DFT results

Within LAK on r²SCAN geometries, an O atom (bonded to 1 In, 1 Ga and 1 Zn; 2.77 Å from the defect) at interstitial H (charge -1; as a hydroxyl; nearest metals Zn at 2.4 Å, In at 2.6 Å, In at 3.0 Å, Ga at 3.2 Å and Ga at 3.2 Å) in InGaZnO4 in a low-density amorphous state at 5.24 g/cm³ (remark: such values missed their lab check; a learned potential made the glass; metals trap two of the electrons, and in HSE06 such forms are almost never as stable as charge +1; includes a lasting rearrangement of the glass) is found to have a ¹⁷O C_Q of 4.66 MHz.